Simulation summary

Q: What does r2SCAN meta-GGA give for trigonal Sr3Ti2RuO9 (strontium titanium ruthenium oxide) [#164]?
A: The transverse wave speed c_T in a polycrystalline solid is 4.400 km s⁻¹ and the Debye temperature derived from elastic moduli is 636.6 K.

Task: estimate the PET-MAD-S 1.6+D3(BJ) (machine-learned potential) result for monoclinic Al2B3As5 [#8].
Answer: transverse wave speed c_T in a polycrystalline solid 4.019 km s⁻¹ and Debye temperature derived from elastic moduli 515.5 K

Task: estimate the GFN1-xTB (tight binding) result for tetragonal GaAl4AsP4 [#82].
Answer: transverse wave speed c_T in a polycrystalline solid 3.549 km s⁻¹ and Debye temperature derived from elastic moduli 422.5 K

Q: What does PET-OMAD-S (machine-learned potential) give for monoclinic ordered BaI0.25Cl1.75 [#6]?
A: The transverse wave speed c_T in a polycrystalline solid is 1.661 km s⁻¹ and the Debye temperature derived from elastic moduli is 179.3 K.